At the transition-state theory on optB88-vdW//r²SCAN+rVV10 level, the reaction [C4H9O3P]H* + Hf(NMe2)4 → [C4H9O3P]Hf(NMe2)3* + HNMe2 (Hf(NMe2)4 = tetrakis(dimethylamido)hafnium) at a full inhibitor layer of butylphosphonic acid (bound by BuPO3H2 → PC4H10O3* + ½ H2; 5.4 per nm²), less one molecule per cell, on clean copper (111) surface (cell footprint 1.48 nm², gas pressure set to 10 Pa) (remark: not checked against measurements; the reference layer relaxed to a lower form; with estimated vibrations) shows a kB T² d ln k/dT for the reaction from the adsorbed state at 250 °C of 1.35 eV, a log10 of the rate constant from the adsorbed state in s⁻¹ at 250 °C of -3.1, a log10 of the backward rate constant (s⁻¹) at 250 °C of 12.7 and a log10 of the reaction probability at 250 °C of -16.1. At the rev-vdW-DF2 level, the band of the torsion of OH bonded to Si (one mode per cell) at the reacting site after the step O-H* + HfBr4 → O-HfBr3* + HBr on low-cristobalite SiO2(101) (single-silanol coverage: 4.9 nm⁻²) (slab model with a cell area of 1.6 nm²) (remark: not checked against measurements; the product may have lower forms) shows an IIR per cell (E ⊥ surface) of 0.6 km/mol.